DFT results

Compound  System  Functional  Remark  Result
gas-phase oxidative addition MoHCp(CO)2 + H2 → MoH3Cp(CO)2  -  transition-state theory with Eckart tunneling on ωB97M-V//ωB97X-D3(BJ)  this method missed its lab check on rates; in ωB97M-V at 300 °C it's limited by collisions, so only an upper bound; overstated, as the saddle lies below the reactants; may be far slower at low pressure  log10 k at 100 °C (high-pressure limit, k in cm³ molecule⁻¹ s⁻¹) -8.8; log10 k at 200 °C (high-pressure limit, k in cm³ molecule⁻¹ s⁻¹) -8.8; log10 k at 300 °C (high-pressure limit, k in cm³ molecule⁻¹ s⁻¹) -8.7; log10 k at 400 °C (high-pressure limit, k in cm³ molecule⁻¹ s⁻¹) -8.7
TiF4(g) + 16/3 SiH4(g) → TiSi2(s) + 1/3 SiHF3(g) + 3 SiH3F(g) + 6 H2(g)  -  ωB97M-V with measured sublimation enthalpies and rev-vdW-DF2's formation energy of the solid  this method missed its lab check  enthalpy of reaction at 298 K -1.88 eV
adsorbate-free Pt(111) surface  ordered monolayer of the carboxylic acid C19H38O2 (R-COOH → RCOO* + ½ H2, R = octadecyl), 3.75 × 10¹⁴ molecules/cm², 1 per cell  rev-vdW-DF2  this kind of calculation missed its lab check; such tilts were far too large  off-normal tilt of the molecular chains 50 deg
reaction Co(iPr-amd)2* → Co(iPr-amd)* + iPr-amd* on Si-terminated CoSi2(111) precovered with 6.1 Co per nm²  1.49 nm² cell, iPr-amd: N,N'-diisopropylacetamidinate  optB88-vdW//rev-vdW-DF2  the same calculation in rev-vdW-DF2 missed its lab check on clean surfaces' barriers; DFT didn't follow the whole path  TS energy vs. gas-phase reactant -3.56 eV